First-principles data

Task: estimate the TM result for PbNbNO2 (space group I4cm).
Answer: formation energy -1.59 eV per atom

Q: What does hybrid DFT (HSE06) give for CaPdGa2Si (space group I4mm)?
A: The bulk modulus is 86 GPa.